First-principles data

TiWBC [No. 63], (010)-oriented surface by DFT (r2SCAN) => vacuum work function 4.33 eV
Ir$_3$Si$_4$ [No. 62], (010)-oriented surface by DFT (r2SCAN) => vacuum work function 5.00 eV
Rh$_2$WO$_6$ [No. 162], (2$\bar{1}$$\bar{1}$2)-oriented surface by DFT-PBEsol => vacuum work function 5.62 eV
Rh$_3$In$_5$GaTe [No. 42], (100)-oriented surface by DFT (r2SCAN) => vacuum work function 4.20 eV
HfTe$_4$ [No. 124], (210)-oriented surface by r2SCAN+rVV10 => vacuum work function 4.62 eV
WPt$_2$ [No. 194], (0001)-oriented surface by DFT (r2SCAN) => vacuum work function 4.53 eV
Ta$_2$WB$_2$ [No. 127], (211)-oriented surface by DFT (r2SCAN) => vacuum work function 4.25 eV
Ni6Ge2Si [P-62m], (10-10) surface, no spin by DFT (r2SCAN) => vacuum work function 4.83 eV
Ba3GeO [R-3], (01-15) surface by DFT (r2SCAN) => vacuum work function 2.43 eV
Nb$_7$C$_6$ [No. 148], (12$\bar{3}$2)-oriented surface by DFT-PBEsol => vacuum work function 3.78 eV
full-Heusler Rh$_2$MnPb, (331)-oriented surface by DFT (r2SCAN) => vacuum work function 4.18 eV
Mn$_5$As$_4$ [No. 36], (110)-oriented surface by DFT (r2SCAN) => vacuum work function 4.80 eV
Sc$_2$WC$_2$ [No. 15], (11$\bar{1}$)-oriented surface by DFT (r2SCAN) => vacuum work function 3.65 eV
TbY$_3$Au$_2$As$_4$ [No. 194], (11$\bar{2}$0)-oriented surface by DFT (r2SCAN) => vacuum work function 3.87 eV
NaFePt$_2$ [No. 62], (011)-oriented surface by DFT (r2SCAN) => vacuum work function 2.99 eV
Heusler Pd$_2$ZrAl, (211)-oriented surface by DFT (r2SCAN) => vacuum work function 3.85 eV